Calculated properties

r2SCAN with HSE06 band edges gives the point defect Moᵢ in zinc-blende boron phosphide (dopant-favourable growth limit, μ_Mo − μ_Mo(elemental) = -0.75 eV) (remark: a lower state may be missing; not checked against measurements) a ΔEf(q = +1) with the Fermi energy at the VBM of 6.09 eV, a ΔEf(q = 0) with the Fermi energy at the VBM of 6.85 eV, a ΔEf(q = -1) with the Fermi energy at the VBM of 8.88 eV, a ΔEf(q = -2) with the Fermi energy at the VBM of 11.76 eV and a formation energy ΔEf with the Fermi level at the center of the bandgap of 6.85 eV. r2SCAN+rVV10 with HSE06 band edges gives the point defect Mgᵢ in aluminum antimonide (dopant-favourable growth limit, μ_Mg − μ_Mg(elemental) = -0.5 eV) (remark: a lower state may be missing; the guest may have taken a host atom's site; not checked against measurements) a ΔEf(q = 0) with the Fermi energy at the VBM of 2.04 eV. r2SCAN with HSE06 band edges predicts that the point defect Mn_Si in sinoite (disilicon dinitride oxide) (under the most favourable growth conditions for the dopant, Δμ_Mn = -0.56 eV and Δμ_Si = -1.69 eV relative to the elemental phases) (remark: not checked against measurements) has a ΔEf(q = +1) with the Fermi energy at the VBM of 1.46 eV, a ΔEf(q = 0) with the Fermi energy at the VBM of 3.03 eV, a ΔEf(q = -1) with the Fermi energy at the VBM of 5.71 eV, a ΔEf(q = -2) with the Fermi energy at the VBM of 9.86 eV and a formation energy ΔEf with the Fermi level at the center of the bandgap of 2.40 eV. HSE gives the point defect Mo_Sc in cubic scandia (space group Ia3̄, #206) (Wyckoff 8a site with 6 O neighbours, mean distance 2.12 Å, chemical potentials set to the elemental phases) (remark: a hybrid suits this metal reservoir poorly; not checked against measurements) a ΔEf(q = -1) with the Fermi energy at the VBM of 10.79 eV. r2SCAN with HSE06 band edges predicts that the point defect Pᵢ in monoclinic hafnia (dopant-favourable growth limit, μ_P − μ_P(elemental) = 0 eV) (remark: a lower state may be missing; not checked against measurements) has a ΔEf(q = +3) with the Fermi energy at the VBM of -5.70 eV, a ΔEf(q = +2) with the Fermi energy at the VBM of -1.22 eV, a ΔEf(q = +1) with the Fermi energy at the VBM of 1.34 eV, a ΔEf(q = 0) with the Fermi energy at the VBM of 6.24 eV, a ΔEf(q = -1) with the Fermi energy at the VBM of 9.47 eV and a ΔEf(q = -2) with the Fermi energy at the VBM of 14.29 eV. r2SCAN with HSE06 band edges predicts that the point defect Liᵢ in B-niobium(V) oxide (space group C2/c, #15) (dopant-favourable growth limit, μ_Li − μ_Li(elemental) = -2.45 eV) (remark: a lower state may be missing; not checked against measurements) has a ΔEf(q = +1) with the Fermi energy at the VBM of -3.21 eV, a ΔEf(q = 0) with the Fermi energy at the VBM of 0.68 eV and a formation energy ΔEf with the Fermi level at the center of the bandgap of -1.18 eV. r2SCAN with HSE06 band edges gives the point defect Ruᵢ in tetragonal zirconium dioxide (dopant-favourable growth limit, μ_Ru − μ_Ru(elemental) = 0 eV) (remark: a lower state may be missing; an unsure finite-size correction; not checked against measurements) a ΔEf(q = +6) with the Fermi energy at the VBM of -9.20 eV and a ΔEf(q = +4) with the Fermi energy at the VBM of -6.48 eV. r2SCAN with HSE06 band edges predicts that the point defect P_C in 4H-silicon carbide (Wyckoff site 2a, coordination number 4 with Si ligands, mean distance 1.89 Å, optimal growth conditions for this dopant, elemental-referenced chemical potentials -0.11 eV (P) and -0.34 eV (C)) (remark: not converged with the cell's size; not checked against measurements) has a ΔEf(q = +1) with the Fermi energy at the VBM of -0.03 eV and a formation energy ΔEf with the Fermi level at the center of the bandgap of 1.54 eV. r2SCAN with HSE06 band edges gives the point defect Ag_Sc in monoclinic ScAl₇N₈ (space group Cm, #8) (chemically ordered alloy, growth conditions giving the lowest formation energy, Δμ(Ag) = 0 eV, Δμ(Sc) = -3.33 eV with respect to elemental Ag and Sc) (remark: the host itself is unstable; the chemical potentials are unsure; not checked against measurements) a ΔEf(q = +2) with the Fermi energy at the VBM of 2.98 eV, a ΔEf(q = +1) with the Fermi energy at the VBM of 3.29 eV, a ΔEf(q = 0) with the Fermi energy at the VBM of 4.83 eV and a ΔEf(q = -2) with the Fermi energy at the VBM of 9.90 eV. r2SCAN with HSE06 band edges gives the point defect Si_Be in wurtzite beryllium oxide (under the most favourable growth conditions for the dopant, Δμ_Si = 0 eV and Δμ_Be = -1.37 eV relative to the elemental phases) (remark: not converged with the cell's size; an unsure finite-size correction; not checked against measurements) a ΔEf(q = -4) with the Fermi energy at the VBM of 39.32 eV. r2SCAN with HSE06 band edges gives Sr on Ta's site in B-Ta2O5 (space group C2/c) (in the growth that favours it most, with chemical potentials relative to the elements of -7.14 eV for Sr and -8.07 eV for Ta) (remark: not converged with the cell's size; not checked against measurements) a ΔEf(q = -3) with the Fermi energy at the VBM of 11.59 eV and a formation energy ΔEf with the Fermi level at the center of the bandgap of 4.48 eV. r2SCAN with HSE06 band edges gives the point defect Mgᵢ in monoclinic Al₇BN₈ (space group Cm, #8) (ordered alloy, under the most favorable growth conditions for the defect, Δμ_Mg = 0 eV relative to the elemental phase) (remark: a lower state may be missing; not checked against measurements) a ΔEf(q = +2) with the Fermi energy at the VBM of -3.30 eV and a formation energy ΔEf with the Fermi level at the center of the bandgap of 1.79 eV. r2SCAN+rVV10 with HSE06 band edges predicts that the point defect Ge_In in indium antimonide (under the most favourable growth conditions for the dopant, Δμ_Ge = 0 eV and Δμ_In = -0.41 eV relative to the elemental phases) (remark: an unsure finite-size correction; not checked against measurements) has a ΔEf(q = +1) with the Fermi energy at the VBM of 0.24 eV and a formation energy ΔEf with the Fermi level at the center of the bandgap of 0.42 eV. r2SCAN with HSE06 band edges predicts that the point defect Sb_Ba in tetragonal BTO (under the most favourable growth conditions for the dopant, Δμ_Sb = 0 eV and Δμ_Ba = -4.52 eV relative to the elemental phases) (remark: the perfect host is probably unstable at 0 K; not checked against measurements) has a ΔEf(q = +3) with the Fermi energy at the VBM of -3.58 eV, a ΔEf(q = +1) with the Fermi energy at the VBM of -2.24 eV and a formation energy ΔEf with the Fermi level at the center of the bandgap of -0.58 eV. r2SCAN with HSE06 band edges gives interstitial Cl in Dy2O3 (space group Ia-3) (in the growth that favours it most, with chemical potentials relative to the elements of -1.25 eV for Cl) (remark: a lower state may be missing; the guest's 4f shell is frozen; not checked against measurements) a ΔEf(q = +1) with the Fermi energy at the VBM of 2.71 eV. HSE gives the point defect Taᵢ in alpha-silicon nitride (space group P31c, #159) (using elemental reference phases for the atomic chemical potentials) (remark: a lower state may be missing; an unsure finite-size correction; a hybrid suits this metal reservoir poorly; not checked against measurements) a ΔEf(q = -5) with the Fermi energy at the VBM of 34.51 eV. r2SCAN with HSE06 band edges gives interstitial W in alpha-Al2O3 (space group R-3c) (in the growth that favours it most, with chemical potentials relative to the elements of 0 eV for W) (remark: a lower state may be missing; an unsure finite-size correction; not checked against measurements) a ΔEf(q = +6) with the Fermi energy at the VBM of -8.77 eV. r2SCAN with HSE06 band edges gives the point defect Naᵢ in indium nitride (with the chemical potential of sodium at -0.84 eV with respect to the elemental reference phase) (remark: an unsure finite-size correction; a lower state may be missing; not checked against measurements) a ΔEf(q = +1) with the Fermi energy at the VBM of 0.63 eV and a formation energy ΔEf with the Fermi level at the center of the bandgap of 0.97 eV. r2SCAN+rVV10 with HSE06 band edges predicts that the point defect Ni_Ge in alpha-germanium telluride (space group R3m, #160) (under the most favourable growth conditions for the dopant, Δμ_Ni = -0.57 eV and Δμ_Ge = 0 eV relative to the elemental phases) (remark: not checked against measurements) has a ΔEf(q = 0) with the Fermi energy at the VBM of 1.09 eV, a ΔEf(q = -2) with the Fermi energy at the VBM of 1.49 eV and a formation energy ΔEf with the Fermi level at the center of the bandgap of 0.77 eV. r2SCAN with HSE06 band edges gives N on F's site in CaF2 (space group Fm-3m) (in the growth that favours it most, with chemical potentials relative to the elements of -1.03 eV for N and -5.82 eV for F) (remark: not checked against measurements) a ΔEf(q = +2) with the Fermi energy at the VBM of -1.26 eV, a ΔEf(q = +1) with the Fermi energy at the VBM of 0.85 eV, a ΔEf(q = 0) with the Fermi energy at the VBM of 4.03 eV, a ΔEf(q = -1) with the Fermi energy at the VBM of 9.70 eV, a ΔEf(q = -2) with the Fermi energy at the VBM of 16.93 eV and a formation energy ΔEf with the Fermi level at the center of the bandgap of 4.03 eV. r2SCAN with HSE06 band edges + a polaron self-interaction correction predicts that the point defect Y_Zr in monoclinic HZO (space group P2₁, #4) (chemically ordered alloy, growth conditions giving the lowest formation energy, Δμ(Y) = -8.3 eV, Δμ(Zr) = -9.04 eV with respect to elemental Y and Zr) (remark: not checked against measurements) has a ΔEf(q = 0) with the Fermi energy at the VBM of 1.84 eV. r2SCAN+rVV10 with HSE06 band edges predicts that the point defect Cᵢ in wurtzite cadmium selenide (dopant-favourable growth limit, μ_C − μ_C(elemental) = 0 eV) (remark: a lower state may be missing; not checked against measurements) has a ΔEf(q = +3) with the Fermi energy at the VBM of 3.82 eV, a ΔEf(q = +2) with the Fermi energy at the VBM of 3.97 eV, a ΔEf(q = +1) with the Fermi energy at the VBM of 4.29 eV, a ΔEf(q = 0) with the Fermi energy at the VBM of 5.29 eV, a ΔEf(q = -1) with the Fermi energy at the VBM of 7.14 eV and a ΔEf(q = -2) with the Fermi energy at the VBM of 9.41 eV. r2SCAN with HSE06 band edges gives the point defect Feᵢ in gallium phosphide (dopant-favourable growth limit, μ_Fe − μ_Fe(elemental) = -0.09 eV) (remark: a lower state may be missing; not checked against measurements) a ΔEf(q = +2) with the Fermi energy at the VBM of 1.10 eV, a ΔEf(q = +1) with the Fermi energy at the VBM of 1.47 eV, a ΔEf(q = 0) with the Fermi energy at the VBM of 2.83 eV, a ΔEf(q = -1) with the Fermi energy at the VBM of 5.18 eV, a ΔEf(q = -2) with the Fermi energy at the VBM of 7.76 eV and a formation energy ΔEf with the Fermi level at the center of the bandgap of 2.60 eV. r2SCAN with HSE06 band edges + a polaron self-interaction correction predicts that Ca on Ga's site in beta-Ga2O3 (space group C2/m) (on the 4i site with 6 O neighbours at a mean 2.00 Å, in the growth that favours it most, with chemical potentials relative to the elements of -5.67 eV for Ca and -3.57 eV for Ga) (remark: not checked against measurements) has a ΔEf(q = 0) with the Fermi energy at the VBM of 2.62 eV. r2SCAN with HSE06 band edges gives a vanadium-for-gallium substitution in gallium arsenide (under the most favourable growth conditions for the dopant, Δμ_V = -1.33 eV and Δμ_Ga = -0.9 eV relative to the elemental phases) (remark: a lower state may be missing; not checked against measurements) a ΔEf(q = +2) with the Fermi energy at the VBM of 2.02 eV. r2SCAN+rVV10 with HSE06 band edges predicts that the point defect In_Mo in 3R-molybdenum disulphide (under the most favourable growth conditions for the dopant, Δμ_In = -1.93 eV and Δμ_Mo = -2.97 eV relative to the elemental phases) (remark: not converged with the cell's size; not checked against measurements) has a ΔEf(q = +1) with the Fermi energy at the VBM of 4.26 eV. r2SCAN with HSE06 band edges gives the point defect Sn_Zn in zinc oxide (under the most favourable growth conditions for the dopant, Δμ_Sn = 0 eV and Δμ_Zn = -0.48 eV relative to the elemental phases) (remark: not checked against measurements) a ΔEf(q = +2) with the Fermi energy at the VBM of -3.27 eV, a ΔEf(q = 0) with the Fermi energy at the VBM of 1.65 eV and a formation energy ΔEf with the Fermi level at the center of the bandgap of -0.73 eV. r2SCAN+rVV10 with HSE06 band edges gives the point defect Re_In in indium phosphide (under the most favourable growth conditions for the dopant, Δμ_Re = -0.15 eV and Δμ_In = -0.05 eV relative to the elemental phases) (remark: the defect may not keep this charge in a larger cell; not checked against measurements) a ΔEf(q = +3) with the Fermi energy at the VBM of 2.20 eV. HSE predicts that B on O's site in rutile TiO2 (space group P42/mnm) (with the pure elements as reservoirs) (remark: not checked against measurements) has a ΔEf(q = +4) with the Fermi energy at the VBM of -8.72 eV. r2SCAN with HSE06 band edges gives interstitial Ni in YAl3N4 (space group Cm) (an ordered alloy, in the growth that favours it most, with chemical potentials relative to the elements of 0 eV for Ni) (remark: a lower state may be missing; an unsure finite-size correction; not checked against measurements) a ΔEf(q = +3) with the Fermi energy at the VBM of -1.41 eV. r2SCAN with HSE06 band edges gives the point defect P_Ta in anosovite-type tantalum(V) nitride (site 8f (6 N, ⟨d⟩ = 2.09 Å), Δμ(P) = -0.37 eV, Δμ(Ta) = -1.68 eV) (remark: not checked against measurements) a ΔEf(q = +4) with the Fermi energy at the VBM of -1.12 eV, a ΔEf(q = +3) with the Fermi energy at the VBM of -0.23 eV, a ΔEf(q = 0) with the Fermi energy at the VBM of 2.57 eV, a ΔEf(q = -1) with the Fermi energy at the VBM of 5.14 eV and a ΔEf(q = -2) with the Fermi energy at the VBM of 7.39 eV. r2SCAN with HSE06 band edges predicts that the point defect Ruᵢ in ferroelectric lithium niobate (space group R3c, #161) (dopant-favourable growth limit, μ_Ru − μ_Ru(elemental) = 0 eV) (remark: a lower state may be missing; an unsure finite-size correction; not checked against measurements) has a ΔEf(q = +6) with the Fermi energy at the VBM of -12.77 eV.